First-principles data

## amorphous ternary oxide containing gallium and zinc in a mole ratio of 1 to 1, Ga atom (bonded to 5 O; 3.26 Å from the defect) at an O vacancy holding one H (charge -1; as H on metal; the missing O was bonded to 1 Ga and 3 Zn; nearest metals Zn at 1.7 Å, Zn at 1.9 Å, Ga at 2.2 Å, Zn at 2.6 Å and Ga at 3.2 Å)
r²SCAN results
remark: not checked against measurements; a learned potential made the glass; metals trap two of the electrons; without the cell's charged background, about 0.2 eV higher per unit of positive charge; with the core hole its sign may differ
initial-state Ga 1s binding-energy shift (relative to its element's mean in the defect-free film): -0.44 eV
initial-state Ga 1s binding-energy shift (relative to the same atom without the defect): -0.35 eV

## bond-breaking step HCOOH* → HCOO* + H* on oxygen-precovered ruthenium (0001), 9.8 O nm⁻², surface cell area 1.02 nm²
optB88-vdW//rev-vdW-DF2 results
remark: the same calculation in rev-vdW-DF2 missed its lab check on clean surfaces' barriers
activation barrier from the adsorbed reactant: 0.74 eV
reverse activation barrier from the separately adsorbed products: 1.05 eV
energy of the transition state less that on the clean surface, both relative to the gas: 0.31 eV